Simulation summary

compound  space group  functional  enthalpy of formation [eV atom⁻¹]
PbSiGe$_{2}$  Cm, no. 8  PET-OMat-S (machine-learned potential)  0.21